DFT results

a-InGaZnO4 functionalized with OH at 6.9 groups/nm², surface O atom (bonded to H and Ga; accepting an H bond from O; 0.4 Å below the surface's top heavy atom) | PBEsol ΔSCF on r²SCAN+rVV10 geometries (remark: its lab check passed, but had no case like this; one small patch, and a learned potential made the glass; the surface is metastable, as it has a lower form) | O 1s binding energy (referenced to the vacuum level, calibrated to one measured line) 536.46 eV | O 1s core-level shift with respect to the substrate line 1.81 eV
pseudomorphic Ag/Au(100) | rev-vdW-DF2 (remark: the same calculation in r2SCAN+rVV10 missed its lab check on wetting) | formation energy per atom of monolayer 1 relative to the unstrained bulk metal (negative = wetting) -0.08 eV | layer-resolved formation energy per atom, ML 2, relative to unstrained bulk metal -0.03 eV | layer-resolved formation energy per atom, ML 3, relative to unstrained bulk metal 0.01 eV | surface energy change Δγ at 1 ML, with the film metal referenced to its bulk -0.15 J m-2 | energy released per atom on forming the first monolayer from free gas-phase atoms (positive if exothermic) 2.84 eV | energy cost per atom of placing the first monolayer in the second layer, with the substrate's top layer above it -0.11 eV